Computed values

HSEsol run on ordered Sb2S1.5Te1.5, isolated sheet, +2% biaxial strain in its plane finished: calculated energy gap = 1.16 eV
PBE0@PBE run on monoclinic Al3As2O12P (No. 5) finished: calculated energy gap = 6.82 eV
MACE-MPA-0 (machine-learned potential) run on monoclinic HfN3NbTa (No. 8) finished: formation energy per atom = -1.32 eV atom⁻¹
PBEsol run on hexagonal HfN4NbTa2 (No. 187), +1.2% biaxial strain in the (0001) plane finished: lattice parameter a = 3.018 Å, unit cell dimension c = 10.98 Å, ρ = 13.22 g/cm3, average nearest-neighbor distance = 2.207 Å, minimum distance from N to its nearest neighbors = 2.187 Å, maximum distance from N to its first-shell neighbors = 2.248 Å
PBEsol run on monoclinic AlAs2GaIn4Sb4 (No. 8), -0.5% biaxial strain in the (010) plane finished: cell volume per atom = 30.2 Å^3/atom
PBEsol run on Pb2TiSnO6 (Amm2) (remark: doubtful: the cell's symmetry or starting geometry may have kept it from a lower structure) finished: electron effective mass m* = 0.36 m_e
LDA run on cubic CaPd2 (No. 227), on the lattice of BaPd2 finished: DOS within ~0.2 eV of EF = 0.595 states/eV per atom
LDA run on lead selenite (PbSeO3), isolated sheet, +1.5% biaxial strain in its plane finished: direction-averaged hole mass mh (harmonic mean) = 2.295 m_e
r2SCAN run on BeZnSTe (Cm) finished: minimum distance from S to its nearest neighbors = 2.123 Å, maximum distance from S to its first-shell neighbors = 2.374 Å
PBE run on tetragonal ordered ZnTe0.5Se0.5 (No. 115), -1% biaxial strain in the (100) plane (remark: doubtful) finished: total (electronic + ionic) dielectric constant = 11.6
LDA run on Zr2SiGe (Pmn21), -3% biaxial strain in the (001) plane finished: cell volume per atom = 16.6 Å^3/atom
PBEsol run on rhombohedral ordered GeSe0.4Te0.6 (No. 166) finished: cell volume per atom = 24.0 Å^3/atom
r2SCAN run on orthorhombic ordered Sc0.6In0.4N (No. 71) finished: cell volume per atom = 11.9 Å^3/atom
PBEsol run on Co3Au (Pm-3m), +1.5% uniaxial strain along [111] finished: lattice parameter a = 3.658 Å, ρ = 12.69 g/cm3, average nearest-neighbor distance = 2.571 Å, minimum distance from Co to its nearest neighbors = 2.571 Å, maximum distance from Co to its first-shell neighbors = 2.602 Å, strain averaged over the two transverse directions = -0.323 %
LDA+U run on Fe2OF3 (Cmcm), +1% biaxial strain in the (001) plane (remark: not the ground state) finished: calculated energy gap = 0.00 eV
PBEsol run on trigonal BN6Sc4Y (No. 156) finished: direction-averaged hole mass mh (harmonic mean) = 2.764 m_e
PET-OMAD-S (machine-learned potential) run on monoclinic Ag2BiIn2 (No. 8) (remark: doubtful: it relaxed to a cell whose proportions differ from the given one's by over 8%) finished: cell volume per atom = 22.5 Å^3/atom
PBEsol run on trigonal Ge6PbSi5 (No. 156) (remark: doubtful) finished: DOS within ~0.4 eV of EF = 0.128 states/eV per atom
PET-OMat-S (machine-learned potential) run on monoclinic CNbTa (No. 6) finished: B0 = 220 GPa
PET-MAD-S 1.6 (machine-learned potential) run on chalcopyrite ZnGeAs2 (I-42d), -1.5% biaxial strain in the (110) plane finished: strain energy = 4.467 meV/atom, average in-plane normal stress (+ tensile, − compressive) = -2.159 GPa
optB88-vdW run on Hf3SSe5 (R3), -1% biaxial strain in the (0001) plane finished: calculated direct band gap = 1.302 eV
PBE run on tetragonal IScSe2Sn (No. 119), +3% uniaxial strain along [001], other dimensions held finished: average nearest-neighbor distance = 2.813 Å, minimum distance from Sc to its nearest neighbors = 2.632 Å, maximum distance from Sc to its first-shell neighbors = 2.632 Å
HSE03 run on rhombohedral CdMg2O6Zn3 (No. 146), +2.4% uniaxial strain along [0001] finished: calculated energy gap = 2.64 eV
PBE run on hexagonal Co5CuRu (No. 187), +3.6% shear strain between [0001] and [1-100] finished: magnetic moment per atom = 1.04 μB per atom